Simulation summary

formula; symmetry; case; method; result
silver bismuth oxide (AgBiO2); P21/m; -; r2SCAN+rVV10; "nearest-neighbour Ag–O distance 2.06 Å; nearest-neighbour Bi–O distance 2.15 Å"
C4H6AgN3O3S; P-1; electron carriers; r2SCAN with spin–orbit coupling; "300 K Seebeck coefficient when doped to 1e+18 carriers per cubic centimeter -602 μV K⁻¹; 300 K Seebeck coefficient when doped to 1e+19 carriers per cubic centimeter -404 μV K⁻¹; 300 K Seebeck coefficient when doped to 1e+20 carriers per cubic centimeter -212 μV K⁻¹; 300 K Seebeck coefficient when doped to 1e+21 carriers per cubic centimeter -51 μV K⁻¹"